Calculated properties

Formula & Space group & Method & Result \\
\hline
InB$_3$O$_6$ & Ibam, no. 72 & r2SCAN shifted to the HSE06 gap & refractive index n$_a$ at 589 nm 1.74; index of refraction for b-polarized light (589 nm) 1.78; refractive index along the c axis at 589 nm 1.81 \\
CuCoCl$_3$ & C2/m, no. 12 & r2SCAN+U+rVV10 shifted to the HSE06 gap & index of refraction for b-polarized light (589 nm) 1.92; index of refraction at 589 nm for light polarized perpendicular to the ab-plane 1.96; refractive index n$_a$ at 589 nm 2.11 \\
Y2Cu2O2SeS & P4mm & r2SCAN shifted to the HSE06 gap & refractive index for 589 nm light polarised normal to the c axis 2.74; refractive index along the c axis at 589 nm 2.59 \\
C6H11N9O10 & P21 & r2SCAN+rVV10 shifted to the HSE06 gap & refractive index at 589 nm nearly normal to the bc plane 1.72; index of refraction for b-polarized light (589 nm) 1.74; refractive index at 589 nm at 3° to the c axis 1.82 \\
rhodium(III) fluoride & Pnma, no. 62 & r2SCAN shifted to the HSE06 gap & refractive index n$_a$ at 589 nm 2.21; index of refraction for b-polarized light (589 nm) 2.18; refractive index along the c axis at 589 nm 2.16 \\
Li$_6$FeF$_8$ & Immm, no. 71 & r2SCAN+U shifted to the HSE06 gap & refractive index n$_a$ at 589 nm 1.44; index of refraction for b-polarized light (589 nm) 1.43; refractive index along the c axis at 589 nm 1.43 \\
Ba$_5$Sn$_2$As$_6$ & Pbam, no. 55 & r2SCAN+rVV10 shifted to the HSE06 gap & refractive index n$_a$ at 589 nm 3.58; index of refraction for b-polarized light (589 nm) 3.64; refractive index along the c axis at 589 nm 3.36 \\
BiScO3 & C2/m & r2SCAN shifted to the HSE06 gap & refractive index at 589 nm at 36° to the c axis 2.29; index of refraction for b-polarized light (589 nm) 2.31; refractive index at 589 nm in a direction 29° from the a axis 2.40 \\
LiGeSbSe$_3$ & P3m1, no. 156 & r2SCAN shifted to the HSE06 gap & refractive index for 589 nm light polarised normal to the c axis 5.62; refractive index along the c axis at 589 nm 4.95 \\
C8H8AgF3N4O3S & P-1 & r2SCAN+rVV10 shifted to the HSE06 gap & 589 nm refractive index along an indicatrix axis inclined at 38° to b 1.56; refractive index at 589 nm at 26° to the c axis 1.81; refractive index at 589 nm in a direction 47° from the a axis 1.86 \\
Na3Sc2PuSe6 & C2/m & r2SCAN shifted to the HSE06 gap & 589 nm index of refraction with vibration direction nearly normal to (001) 2.29; refractive index at 589 nm in a direction 3° from the a axis 2.56; index of refraction for b-polarized light (589 nm) 2.57 \\
(CNS$_3$Br)(AsF$_6$) & P-1, no. 2 & r2SCAN+rVV10 shifted to the HSE06 gap & refractive index at 589 nm at 50° to the c axis 0.00; refractive index at 589 nm at 41° to the c axis 1.91; refractive index at 589 nm in a direction 31° from the a axis 2.23 \\